First-principles data

adsorbed Mg cluster of size n = 4 on W(110), lowest form found, unreacted with the surface / PBEsol (remark: the same calculation in r2SCAN+rVV10 missed its lab check; the program warned about an electronic state) / detachment energy of one atom to an isolated adatom 0.11 eV
adsorbed Ta cluster of size n = 4 on Cu(111), lowest form found, unreacted with the surface / PBEsol (remark: the same calculation in r2SCAN+rVV10 missed its lab check; rests on an intact structure that is metastable against reacting with the surface) / detachment energy of one atom to an isolated adatom 3.10 eV
Mo_3 cluster on monolayer MoTe2, lowest form found, unreacted with the surface / PBEsol (remark: the same calculation in r2SCAN+rVV10 missed its lab check; an atom lies within the surface; includes the cost of raising sunken adatoms to the surface; rests on an intact structure that is metastable against reacting with the surface; the flat form isn't level) / detachment energy of one atom to an isolated adatom 0.45 eV
Cu_6 on TiN(111) with the next N plane completely substituted by F, lowest form found, unreacted with the surface / RPBE (remark: the same calculation in r2SCAN+rVV10 missed its lab check; the program warned about an electronic state; an idealized termination) / detachment energy of one atom to an isolated adatom 2.57 eV